formula, symmetry, case, theory, result, experimental value
BeSeTeZn, #156, -, DFT (PBEsol), volume 22.4 Å³/atom, -
Al2CS, #156, ε_biax = -1.6% in the (11-20) plane, PBEsol+D3, volume 14.9 Å³/atom, -
R-phase BiFeO3, -, ε_biax = +1.5% in the (0001) plane, r2SCAN meta-GGA, "hole mass (harmonic mean over directions) 1.438 m_e; largest spin moment on one atom 3.963 μB; energy relative to the unstrained cell 5.068 meV/atom; mean in-plane stress, positive in tension 4.566 GPa", "unstrained BiFeO3 (perovskite, R3c): ordered moment = 3.7 μB (for Fe, neutron diffraction)"
Al4Co3Rh, #229, -, DFT (PBE), bulk modulus 183 GPa, -